Computed values

With DD-r2SCAN, we obtain for a strontium–nitrogen defect pair (Sr_Zr–N_O) in monoclinic ZrO2 in No. 14 (ground-state structure at each charge state q) (remark: not checked against measurements) a transition level above valence band (+3/+2) of 1.50 eV, a pressure coefficient of the transition level's height above the valence band (+3/+2) of 18 meV/GPa and a pressure coefficient of the transition level's depth below the conduction band (+3/+2) of -16 meV/GPa.

Calculations on a surface Ge atom (bonded to 3 Ge, and to N of the adsorbate; 0.4 Å below the adsorbate-free surface's top heavy atom) beside the adsorbed product of the step SiH2(NEt2)2 → SiH2(NEt2)* + NEt2* on clean Ge(100)-p(2×2) surface with asymmetric dimers (adsorbate coverage of 0.78 per nm²) with r2SCAN+rVV10 (remark: the product may have lower forms) yield a shortest bond length Ge-Ge of 2.46 Å, a longest bond length Ge-Ge of 2.50 Å and a bond length Ge-N (to the adsorbate) of 1.87 Å.